* In-doped m-Hf0.5Zr0.5O2 (P21/c), 12.5 cat% In, with 3.12% compensating O vacancies, zero pressure, one Hf14Zr14In4O62 SQS: r2SCAN+rVV10 monoclinic angle 99.0 degrees, volume per cation site 34.98 Å³
* m-phase ZrO2 (P21/c) containing gadolinium at 6.25% and tantalum at 6.25% of all cations, zero pressure, one Zr28Gd2Ta2O64 SQS: r2SCAN+rVV10 monoclinic angle 99.0 degrees, volume per cation site 35.21 Å³
* Tm-doped m-ZrO2 (P21/c), 12.5 cat% Tm, with 3.12% compensating O vacancies, zero pressure, one Zr28Tm4O62 SQS: r2SCAN+rVV10 monoclinic angle 99.1 degrees, volume per cation site 35.81 Å³
* monoclinic (P21/c) Hf0.5Zr0.5O2 with Tm on 18.8% of the cation sites and compensating vacancies on 4.69% of the O sites, stress-free, one quasi-random Hf13Zr13Tm6O61 cell: r2SCAN+rVV10 monoclinic angle 98.7 degrees, volume per cation site 35.46 Å³
* Be-doped m-ZrO2 (P21/c), 6.25 cat% Be, with 3.12% compensating O vacancies, zero pressure, one Zr30Be2O62 SQS: r2SCAN+rVV10 monoclinic angle 99.5 degrees, volume per cation site 35.07 Å³
* Ti-doped monoclinic ZrO2 (P21/c) with 6.25% of cation sites substituted, 0% biaxial strain relative to the polar phase's (001) plane, lowest-energy orientation for this phase, one Zr30Ti2O64 SQS cell: r2SCAN+rVV10 monoclinic angle 98.6 degrees, volume per cation site 34.45 Å³, mean in-plane stress (positive if tensile) -0.2 GPa
* P21/c monoclinic HfO2 with 6.25% Al and 6.25% Sc cation-site substitution and 3.12% compensating O-site vacancies, zero pressure, one Hf28Al2Sc2O62 SQS: r2SCAN+rVV10 monoclinic angle 99.4 degrees, volume per cation site 33.91 Å³
* Te-doped monoclinic Hf0.5Zr0.5O2 (P21/c) with 12.5% of cation sites substituted, zero pressure, one Hf14Zr14Te4O64 SQS: r2SCAN+rVV10 monoclinic angle 99.1 degrees, volume per cation site 35.51 Å³
* Er-doped m-ZrO2 (P21/c), 18.8 cat% Er, with 4.69% compensating O vacancies, zero pressure, one Zr26Er6O61 SQS: r2SCAN+rVV10 monoclinic angle 98.5 degrees, volume per cation site 35.88 Å³
* P21/c phase of ZrO2, in-plane cell vectors of the polar phase's (001) plane scaled by -1% biaxial strain, own orientation of lowest energy: r2SCAN+rVV10 monoclinic angle 98.2 degrees, volume per cation site 34.37 Å³, mean in-plane stress (positive if tensile) -5.1 GPa
* monoclinic (P21/c) ZrO2 with Y on 3.12% of the cation sites and V on 3.12% of the cation sites, stress-free, one quasi-random Zr30YVO64 cell: r2SCAN+rVV10 monoclinic angle 99.0 degrees, volume per cation site 35.16 Å³
* Ba-doped m-ZrO2 (P21/c), 3.12 cat% Ba, with 1.56% compensating O vacancies, zero pressure, one Zr31BaO63 SQS: r2SCAN+rVV10 monoclinic angle 98.8 degrees, volume per cation site 35.25 Å³
* m-phase HfO2 (P21/c) containing barium at 3.12% and niobium at 6.25% of all cations, zero pressure, one Hf29Nb2BaO64 SQS: r2SCAN+rVV10 monoclinic angle 98.9 degrees, volume per cation site 34.51 Å³
* Sc-doped m-HfO2 (P21/c), 6.25 cat% Sc, with 1.56% compensating O vacancies, -3% biaxial strain relative to the polar phase's (001) plane, lowest-energy orientation for this phase, one Hf30Sc2O63 SQS cell: r2SCAN+rVV10 monoclinic angle 97.7 degrees, volume per cation site 32.87 Å³, mean in-plane stress (positive if tensile) -14.7 GPa
* P21/c phase of HfO2, in-plane cell vectors of the polar phase's (011) plane scaled by -1% biaxial strain, own orientation of lowest energy: r2SCAN+rVV10 monoclinic angle 95.5 degrees, volume per cation site 35.30 Å³, mean in-plane stress (positive if tensile) 8.0 GPa
* monoclinic (P21/c) HfO2 with Ce on 3.12% of the cation sites, stress-free, one quasi-random Hf31CeO64 cell: r2SCAN+rVV10 monoclinic angle 99.2 degrees, volume per cation site 34.51 Å³
* Cd-doped m-HfO2 (P21/c), 9.38 cat% Cd, with 4.69% compensating O vacancies, zero pressure, one Hf29Cd3O61 SQS: r2SCAN+rVV10 monoclinic angle 99.0 degrees, volume per cation site 34.58 Å³
* Ti-doped monoclinic Hf0.5Zr0.5O2 (P21/c) with 6.25% of cation sites substituted, +3% biaxial strain relative to the polar phase's (001) plane, lowest-energy orientation for this phase, one Hf15Zr15Ti2O64 SQS cell: r2SCAN+rVV10 monoclinic angle 99.5 degrees, volume per cation site 34.94 Å³, mean in-plane stress (positive if tensile) 3.9 GPa
* m-phase ZrO2 (P21/c) containing yttrium at 3.12% and niobium at 3.12% of all cations, zero pressure, one Zr30YNbO64 SQS: r2SCAN+rVV10 monoclinic angle 99.1 degrees, volume per cation site 35.06 Å³
* Y-doped m-ZrO2 (P21/c, 12.5% cation substitution, 3.12% of O sites vacant for charge compensation, dopants filling successive cation planes normal to the polar-phase c axis), no external stress, supercell composition Zr28Y4O62: r2SCAN+rVV10 monoclinic angle 98.8 degrees, volume per cation site 35.79 Å³
* monoclinic (P21/c) Hf0.5Zr0.5O2 with Al on 3.12% of the cation sites and Ta on 3.12% of the cation sites, stress-free, one quasi-random Hf15Zr15AlTaO64 cell: r2SCAN+rVV10 monoclinic angle 99.0 degrees, volume per cation site 34.39 Å³
* monoclinic (P21/c) HfO2 with Zr on 75% of the cation sites, with the dopants filling adjacent cation planes in turn, normal to the polar phase's a axis, stress-free, Zr24Hf8O64 cell: r2SCAN+rVV10 monoclinic angle 99.2 degrees, volume per cation site 34.82 Å³
* monoclinic (P21/c) Hf0.5Zr0.5O2 with Gd on 3.12% of the cation sites and F on 1.56% of the anion sites, stress-free, one quasi-random Zr16Hf15GdO63F cell: r2SCAN+rVV10 monoclinic angle 99.1 degrees, volume per cation site 34.89 Å³
* monoclinic (P21/c) ZrO2 with Ge on 6.25% of the cation sites, clamped to the polar phase's (001) plane at -1% biaxial strain, in its own lowest orientation, one quasi-random Zr30Ge2O64 cell: r2SCAN+rVV10 monoclinic angle 97.8 degrees, volume per cation site 34.44 Å³, mean in-plane stress (positive if tensile) -2.0 GPa